Computed values

Q: What does r2SCAN on r2SCAN+rVV10 geometries give for a C atom (in C7H5O2Ru; bonded to H, 2 C and Ru; one of 5 alike) of the adsorbed product of the step O-H* + RuCpEt(CO)2 → O-Ru(C5H5)(CO)2* + C2H6 on (101) surface of α-cristobalite SiO₂ with a single-silanol density of 4.9 nm⁻² (surface coverage 0.61 nm⁻²) (remark: the product may have lower forms)?
A: The Bader charge of C (ground state) is -0.11 e, the Bader charge of C (with the core hole, counting its charge) is -1.21 e, the adsorbate's gain of Bader electrons with the core hole (which overstates the charge transfer) is 0.14 and the range of the initial-state C 1s shifts over the like atoms (highest less lowest) is 0.46 eV.